Computed values

* monoclinic Ga2Ag2Te3S in C2, mobile holes (h⁺): HSE06 + spin-orbit coupling Seebeck coefficient S at T = 900 K and doping concentration 1e+18 cm⁻³ 633 uV/K, Seebeck coefficient S at T = 900 K and doping concentration 1e+19 cm⁻³ 437 uV/K, Seebeck coefficient S at T = 900 K and doping concentration 1e+20 cm⁻³ 256 uV/K, Seebeck coefficient S at T = 900 K and doping concentration 1e+21 cm⁻³ 114 uV/K
* rhombohedral BaCa2As2O8 in R-3, mobile holes (h⁺): r²SCAN + spin-orbit coupling (remark: The holes are so heavy that they may hop rather than move in bands, which the calculation assumes) Seebeck coefficient S at T = 900 K and doping concentration 1e+18 cm⁻³ 901 uV/K, Seebeck coefficient S at T = 900 K and doping concentration 1e+19 cm⁻³ 703 uV/K, Seebeck coefficient S at T = 900 K and doping concentration 1e+20 cm⁻³ 504 uV/K, Seebeck coefficient S at T = 900 K and doping concentration 1e+21 cm⁻³ 306 uV/K
* Mg2TeSe in I-42d, holes: r²SCAN + spin-orbit coupling Seebeck coefficient S at T = 900 K and doping concentration 1e+18 cm⁻³ 755 uV/K, Seebeck coefficient S at T = 900 K and doping concentration 1e+19 cm⁻³ 557 uV/K, Seebeck coefficient S at T = 900 K and doping concentration 1e+20 cm⁻³ 360 uV/K, Seebeck coefficient S at T = 900 K and doping concentration 1e+21 cm⁻³ 174 uV/K
* Sr2CdWO6 in P21/c, electrons: HSE06 + spin-orbit coupling Seebeck coefficient S at T = 900 K and doping concentration 1e+18 cm⁻³ -799 uV/K, Seebeck coefficient S at T = 900 K and doping concentration 1e+19 cm⁻³ -600 uV/K, Seebeck coefficient S at T = 900 K and doping concentration 1e+20 cm⁻³ -402 uV/K, Seebeck coefficient S at T = 900 K and doping concentration 1e+21 cm⁻³ -207 uV/K
* Li4NH in I41/a, holes: r²SCAN + spin-orbit coupling Seebeck coefficient S at T = 900 K and doping concentration 1e+18 cm⁻³ 856 uV/K, Seebeck coefficient S at T = 900 K and doping concentration 1e+19 cm⁻³ 658 uV/K, Seebeck coefficient S at T = 900 K and doping concentration 1e+20 cm⁻³ 460 uV/K, Seebeck coefficient S at T = 900 K and doping concentration 1e+21 cm⁻³ 262 uV/K
* trigonal ZnGeSe2 in P3m1, conduction electrons: HSE06 + spin-orbit coupling Seebeck coefficient S at T = 900 K and doping concentration 1e+18 cm⁻³ -643 uV/K, Seebeck coefficient S at T = 900 K and doping concentration 1e+19 cm⁻³ -447 uV/K, Seebeck coefficient S at T = 900 K and doping concentration 1e+20 cm⁻³ -265 uV/K, Seebeck coefficient S at T = 900 K and doping concentration 1e+21 cm⁻³ -125 uV/K
* calcite-type InBO3 in R-3c, mobile holes (h⁺): r²SCAN + spin-orbit coupling Seebeck coefficient S at T = 900 K and doping concentration 1e+18 cm⁻³ 844 uV/K, Seebeck coefficient S at T = 900 K and doping concentration 1e+19 cm⁻³ 645 uV/K, Seebeck coefficient S at T = 900 K and doping concentration 1e+20 cm⁻³ 447 uV/K, Seebeck coefficient S at T = 900 K and doping concentration 1e+21 cm⁻³ 249 uV/K
* orthorhombic InAgTeS4 in Imma, mobile holes (h⁺): HSE06 + spin-orbit coupling Seebeck coefficient S at T = 900 K and doping concentration 1e+18 cm⁻³ 592 uV/K, Seebeck coefficient S at T = 900 K and doping concentration 1e+19 cm⁻³ 586 uV/K, Seebeck coefficient S at T = 900 K and doping concentration 1e+20 cm⁻³ 390 uV/K, Seebeck coefficient S at T = 900 K and doping concentration 1e+21 cm⁻³ 190 uV/K
* orthorhombic Y3SbO7 in Cmcm, conduction electrons: HSE06 + spin-orbit coupling Seebeck coefficient S at T = 900 K and doping concentration 1e+18 cm⁻³ -562 uV/K, Seebeck coefficient S at T = 900 K and doping concentration 1e+19 cm⁻³ -365 uV/K, Seebeck coefficient S at T = 900 K and doping concentration 1e+20 cm⁻³ -180 uV/K, Seebeck coefficient S at T = 900 K and doping concentration 1e+21 cm⁻³ -52 uV/K
* BaAl2Si2O8 in P21/c, electrons: r²SCAN + spin-orbit coupling Seebeck coefficient S at T = 900 K and doping concentration 1e+18 cm⁻³ -542 uV/K, Seebeck coefficient S at T = 900 K and doping concentration 1e+19 cm⁻³ -345 uV/K, Seebeck coefficient S at T = 900 K and doping concentration 1e+20 cm⁻³ -163 uV/K
* tetragonal Cu2CaP2 in I4/mmm, conduction electrons: r²SCAN + spin-orbit coupling (remark: The undoped crystal's own electrons and holes change the coefficient by 10 μV/K or more up to 10²¹ per cm³ at 300 K, up to 10²¹ at 600 K and up to 10²¹ at 900 K, and the second set's often at heavier doping and lower temperature too. Those values hang on the overlap, and on giving electrons and holes the same relaxation time. r2SCAN can close a real gap) Seebeck coefficient S at T = 900 K and doping concentration 1e+18 cm⁻³ -25 uV/K, Seebeck coefficient S at T = 900 K and doping concentration 1e+19 cm⁻³ -25 uV/K, Seebeck coefficient S at T = 900 K and doping concentration 1e+20 cm⁻³ -26 uV/K, Seebeck coefficient S at T = 900 K and doping concentration 1e+21 cm⁻³ -38 uV/K
* rhombohedral BiLa3O6 in R-3, mobile holes (h⁺): r²SCAN + spin-orbit coupling Seebeck coefficient S at T = 900 K and doping concentration 1e+18 cm⁻³ 740 uV/K, Seebeck coefficient S at T = 900 K and doping concentration 1e+19 cm⁻³ 542 uV/K, Seebeck coefficient S at T = 900 K and doping concentration 1e+20 cm⁻³ 343 uV/K, Seebeck coefficient S at T = 900 K and doping concentration 1e+21 cm⁻³ 133 uV/K
* Y3BiO6 in Cmc21, electrons: HSE06 + spin-orbit coupling Seebeck coefficient S at T = 900 K and doping concentration 1e+18 cm⁻³ -648 uV/K, Seebeck coefficient S at T = 900 K and doping concentration 1e+19 cm⁻³ -450 uV/K, Seebeck coefficient S at T = 900 K and doping concentration 1e+20 cm⁻³ -257 uV/K, Seebeck coefficient S at T = 900 K and doping concentration 1e+21 cm⁻³ -93 uV/K
* cubic AlIn3P4 in P-43m, mobile holes (h⁺): HSE06 + spin-orbit coupling Seebeck coefficient S at T = 900 K and doping concentration 1e+18 cm⁻³ 713 uV/K, Seebeck coefficient S at T = 900 K and doping concentration 1e+19 cm⁻³ 515 uV/K, Seebeck coefficient S at T = 900 K and doping concentration 1e+20 cm⁻³ 319 uV/K, Seebeck coefficient S at T = 900 K and doping concentration 1e+21 cm⁻³ 139 uV/K
* tetragonal Ti4SrBa3O12 in I4mm, conduction electrons: HSE06 + spin-orbit coupling Seebeck coefficient S at T = 900 K and doping concentration 1e+18 cm⁻³ -666 uV/K, Seebeck coefficient S at T = 900 K and doping concentration 1e+19 cm⁻³ -468 uV/K, Seebeck coefficient S at T = 900 K and doping concentration 1e+20 cm⁻³ -274 uV/K, Seebeck coefficient S at T = 900 K and doping concentration 1e+21 cm⁻³ -107 uV/K
* monoclinic TmP5 in P2_1/m, mobile holes (h⁺): HSE06 Seebeck coefficient S at T = 900 K and doping concentration 1e+18 cm⁻³ 44 uV/K, Seebeck coefficient S at T = 900 K and doping concentration 1e+19 cm⁻³ 409 uV/K, Seebeck coefficient S at T = 900 K and doping concentration 1e+20 cm⁻³ 251 uV/K, Seebeck coefficient S at T = 900 K and doping concentration 1e+21 cm⁻³ 122 uV/K
* trigonal ZnCaO2 in P3_121, conduction electrons: HSE06 + spin-orbit coupling Seebeck coefficient S at T = 900 K and doping concentration 1e+18 cm⁻³ -518 uV/K, Seebeck coefficient S at T = 900 K and doping concentration 1e+19 cm⁻³ -322 uV/K, Seebeck coefficient S at T = 900 K and doping concentration 1e+20 cm⁻³ -143 uV/K
* monoclinic V2O5 in C2/m, conduction electrons: HSE06 + spin-orbit coupling Seebeck coefficient S at T = 900 K and doping concentration 1e+18 cm⁻³ -775 uV/K, Seebeck coefficient S at T = 900 K and doping concentration 1e+19 cm⁻³ -576 uV/K, Seebeck coefficient S at T = 900 K and doping concentration 1e+20 cm⁻³ -379 uV/K, Seebeck coefficient S at T = 900 K and doping concentration 1e+21 cm⁻³ -185 uV/K
* tetragonal VLaO4 in P4/nbm, conduction electrons: r²SCAN + spin-orbit coupling Seebeck coefficient S at T = 900 K and doping concentration 1e+18 cm⁻³ -798 uV/K, Seebeck coefficient S at T = 900 K and doping concentration 1e+19 cm⁻³ -600 uV/K, Seebeck coefficient S at T = 900 K and doping concentration 1e+20 cm⁻³ -404 uV/K, Seebeck coefficient S at T = 900 K and doping concentration 1e+21 cm⁻³ -223 uV/K
* orthorhombic GaMg2PN4 in Pmn2_1, conduction electrons: r²SCAN + spin-orbit coupling Seebeck coefficient S at T = 900 K and doping concentration 1e+18 cm⁻³ -499 uV/K, Seebeck coefficient S at T = 900 K and doping concentration 1e+19 cm⁻³ -304 uV/K, Seebeck coefficient S at T = 900 K and doping concentration 1e+20 cm⁻³ -131 uV/K
* orthorhombic MoP2 in Cmc2_1, mobile holes (h⁺): r²SCAN + spin-orbit coupling (remark: The undoped crystal's own electrons and holes change the coefficient by 10 μV/K or more up to 10²¹ per cm³ at 300 K, up to 10²¹ at 600 K and up to 10²¹ at 900 K, and the second set's often at heavier doping and lower temperature too. Those values, of which some even have their sign reversed, hang on the overlap, and on giving electrons and holes the same relaxation time. r2SCAN can close a real gap. HSE06 gives these bands no gap) Seebeck coefficient S at T = 900 K and doping concentration 1e+18 cm⁻³ -4 uV/K, Seebeck coefficient S at T = 900 K and doping concentration 1e+19 cm⁻³ -3 uV/K, Seebeck coefficient S at T = 900 K and doping concentration 1e+20 cm⁻³ -3 uV/K, Seebeck coefficient S at T = 900 K and doping concentration 1e+21 cm⁻³ 1 uV/K
* triclinic PdTeI2 in P-1, mobile holes (h⁺): HSE06 + spin-orbit coupling Seebeck coefficient S at T = 900 K and doping concentration 1e+18 cm⁻³ -88 uV/K, Seebeck coefficient S at T = 900 K and doping concentration 1e+19 cm⁻³ 178 uV/K, Seebeck coefficient S at T = 900 K and doping concentration 1e+20 cm⁻³ 285 uV/K, Seebeck coefficient S at T = 900 K and doping concentration 1e+21 cm⁻³ 129 uV/K
* hexagonal Al2AuAgO4 in P-6m2, mobile holes (h⁺): HSE06 + spin-orbit coupling Seebeck coefficient S at T = 900 K and doping concentration 1e+18 cm⁻³ 742 uV/K, Seebeck coefficient S at T = 900 K and doping concentration 1e+19 cm⁻³ 547 uV/K, Seebeck coefficient S at T = 900 K and doping concentration 1e+20 cm⁻³ 349 uV/K, Seebeck coefficient S at T = 900 K and doping concentration 1e+21 cm⁻³ 161 uV/K
* L21 TiFe2Si, conduction electrons: r²SCAN + spin-orbit coupling (remark: The undoped crystal's own electrons and holes change the coefficient by 10 μV/K or more up to 10¹⁸ per cm³ at 600 K and up to 10²⁰ at 900 K, and the second set's often at heavier doping and lower temperature too. Those values, of which some even have their sign reversed, hang on the gap, and on giving electrons and holes the same relaxation time) Seebeck coefficient S at T = 900 K and doping concentration 1e+18 cm⁻³ 185 uV/K, Seebeck coefficient S at T = 900 K and doping concentration 1e+19 cm⁻³ -159 uV/K, Seebeck coefficient S at T = 900 K and doping concentration 1e+20 cm⁻³ -468 uV/K, Seebeck coefficient S at T = 900 K and doping concentration 1e+21 cm⁻³ -284 uV/K
* orthorhombic CdRbBr3 in Pnma, mobile holes (h⁺): HSE06 + spin-orbit coupling Seebeck coefficient S at T = 900 K and doping concentration 1e+18 cm⁻³ 807 uV/K, Seebeck coefficient S at T = 900 K and doping concentration 1e+19 cm⁻³ 609 uV/K, Seebeck coefficient S at T = 900 K and doping concentration 1e+20 cm⁻³ 410 uV/K, Seebeck coefficient S at T = 900 K and doping concentration 1e+21 cm⁻³ 215 uV/K
* tetragonal Pt3NdB in P4mm, conduction electrons: r²SCAN + spin-orbit coupling (remark: The undoped crystal's own electrons and holes change the coefficient by 10 μV/K or more up to 10²⁰ per cm³ at 300 K, up to 10²¹ at 600 K and up to 10²¹ at 900 K, and the second set's often at heavier doping and lower temperature too. Those values hang on the overlap, and on giving electrons and holes the same relaxation time. r2SCAN can close a real gap. In the DFT code and without spin-orbit coupling, HSE06 gives these bands no gap) Seebeck coefficient S at T = 900 K and doping concentration 1e+18 cm⁻³ -4 uV/K, Seebeck coefficient S at T = 900 K and doping concentration 1e+19 cm⁻³ -4 uV/K, Seebeck coefficient S at T = 900 K and doping concentration 1e+20 cm⁻³ -4 uV/K, Seebeck coefficient S at T = 900 K and doping concentration 1e+21 cm⁻³ -7 uV/K
* monoclinic BiSiF7 in P2_1, mobile holes (h⁺): HSE06 + spin-orbit coupling Seebeck coefficient S at T = 900 K and doping concentration 1e+18 cm⁻³ 739 uV/K, Seebeck coefficient S at T = 900 K and doping concentration 1e+19 cm⁻³ 540 uV/K, Seebeck coefficient S at T = 900 K and doping concentration 1e+20 cm⁻³ 342 uV/K, Seebeck coefficient S at T = 900 K and doping concentration 1e+21 cm⁻³ 148 uV/K
* triclinic AuSeO3 in P-1, conduction electrons: r²SCAN + spin-orbit coupling (remark: The undoped crystal's own electrons and holes change the coefficient by 10 μV/K or more up to 10¹⁸ per cm³ at 900 K, and the second set's often at heavier doping and lower temperature too. Those values hang on the gap, and on giving electrons and holes the same relaxation time. r2SCAN usually makes a gap too narrow. HSE06 gives these bands a gap of 2.17 eV) Seebeck coefficient S at T = 900 K and doping concentration 1e+18 cm⁻³ -505 uV/K, Seebeck coefficient S at T = 900 K and doping concentration 1e+19 cm⁻³ -586 uV/K, Seebeck coefficient S at T = 900 K and doping concentration 1e+20 cm⁻³ -393 uV/K, Seebeck coefficient S at T = 900 K and doping concentration 1e+21 cm⁻³ -194 uV/K
* Y3InO6 in R-3, electrons: r²SCAN + spin-orbit coupling Seebeck coefficient S at T = 900 K and doping concentration 1e+18 cm⁻³ -541 uV/K, Seebeck coefficient S at T = 900 K and doping concentration 1e+19 cm⁻³ -344 uV/K, Seebeck coefficient S at T = 900 K and doping concentration 1e+20 cm⁻³ -161 uV/K
* MgAgSb in F-43m, electrons: HSE06 + spin-orbit coupling Seebeck coefficient S at T = 900 K and doping concentration 1e+18 cm⁻³ -1 uV/K, Seebeck coefficient S at T = 900 K and doping concentration 1e+19 cm⁻³ -2 uV/K, Seebeck coefficient S at T = 900 K and doping concentration 1e+20 cm⁻³ -3 uV/K, Seebeck coefficient S at T = 900 K and doping concentration 1e+21 cm⁻³ -20 uV/K
* orthorhombic Cu2BaSiS4 in I222, conduction electrons: HSE06 + spin-orbit coupling Seebeck coefficient S at T = 900 K and doping concentration 1e+18 cm⁻³ -549 uV/K, Seebeck coefficient S at T = 900 K and doping concentration 1e+19 cm⁻³ -353 uV/K, Seebeck coefficient S at T = 900 K and doping concentration 1e+20 cm⁻³ -178 uV/K, Seebeck coefficient S at T = 900 K and doping concentration 1e+21 cm⁻³ -76 uV/K
* tetragonal PaNa3F8 in I4/mmm, mobile holes (h⁺): HSE06 + spin-orbit coupling Seebeck coefficient S at T = 900 K and doping concentration 1e+18 cm⁻³ 894 uV/K, Seebeck coefficient S at T = 900 K and doping concentration 1e+19 cm⁻³ 696 uV/K, Seebeck coefficient S at T = 900 K and doping concentration 1e+20 cm⁻³ 498 uV/K, Seebeck coefficient S at T = 900 K and doping concentration 1e+21 cm⁻³ 302 uV/K